First-principles data

In experiments on unstrained AlP (cubic, F-43m), the density is 2.4 g/cm³ (300 K). Calculations on wurtzite AlP [P63mc] (+3% uniaxial strain along [11-20]) with PBEsol yield a lattice constant a of 3.859 Å, a length of lattice vector c of 6.305 Å, a crystallographic density Dx of 2.321 g/cc, a mean nearest-neighbor separation of 2.367 Å, a shortest P–neighbor distance in the first coordination shell of 2.367 Å and a maximum first-shell bond length around phosphorus of 2.388 Å.
With MACE-MPA-0 (machine-learned potential), we obtain for BaCaTi2O6 [P4mm] (+1% biaxial strain in the (001) plane) a strain energy per atom of 1.688 meV per atom and an average of the two in-plane principal stresses (tension taken as positive) of 2.187 GPa.